Calculated properties

At the rVV10 level, Zr3TaSi4Te4 (space group I4mm) (remark: doubtful) shows a mixing enthalpy with respect to P4/nmm TaSiTe and P4/nmm ZrSiTe of 5.283 meV/atom.